r²SCAN run on cubic Fe₃Co₅ (space group Im-3m) finished: elastic constant (C11) = 298 GPa, elastic constant (C12) = 154 GPa, elastic constant (C44) = 152 GPa
r²SCAN run on orthorhombic TbPd₂Ga (space group Pnma) finished: elastic constant (C44) = 34.9 GPa, elastic constant (C55) = 45.0 GPa, elastic constant (C66) = 41.4 GPa
r²SCAN run on tetragonal V₅P₄ (space group I4/m) finished: elastic constant (C11) = 216 GPa, elastic constant (C12) = 127 GPa, elastic constant (C13) = 64.2 GPa, elastic constant (C33) = 201 GPa, elastic constant (C44) = 118 GPa, elastic constant (C66) = 87.4 GPa
r²SCAN run on ZrNbSi (space group Pnma) finished: elastic constant (C44) = 111 GPa, elastic constant (C55) = 77.5 GPa, elastic constant (C66) = 117 GPa